[rev-vdW-DF2] atomic O on mixed-terminated (Ni/Si) NiSi(111) pre-dosed with 13.0 O per nm², surface cell area 1.16 nm² (remark: the surface itself rearranges; the layer rearranges into a lower form than its reference; the layer has a lower arrangement that the search missed; may include a further rebuilding of the surface): minimum bond length from adsorbed-species oxygen to surface silicon = 1.73 Å